Calculated properties

Formula  System  Functional  Remark  Forward activation barrier from the adsorbed reactant [eV]
reaction Ru(EtCp)(dmpd)* → Ru(dmpd)* + (EtCp)* on Ru(0001) precovered with 3.8 NH per nm²  1.59 nm² cell, dmpd: 2,4-dimethylpentadienyl  r²SCAN+rVV10//rev-vdW-DF2  the same calculation in rev-vdW-DF2 missed its lab check on clean surfaces' barriers; the saddle is mainly another motion than the bond's breaking  1.19
the reaction RhCl(CO)* → RhCl* + CO* on Rh(211)  -  optB88-vdW//rev-vdW-DF2  the same calculation in rev-vdW-DF2 missed its lab check  0.22